r2SCAN+rVV10 gives AuBi4Pd2 (space group R-3m, no. 166) a volume of 25 A^3/atom. DFT (r2SCAN) gives As4Ni2Pd2TiZr2 (space group Pm, no. 6) a volume of 17 A^3/atom. r2SCAN+rVV10 predicts that K3SbSm2Te6 (space group C2/m, no. 12) has a volume of 36 A^3/atom. DFT (r2SCAN) gives Tl2Ru2O7 (space group Fd-3m) a volume of 12 A^3/atom.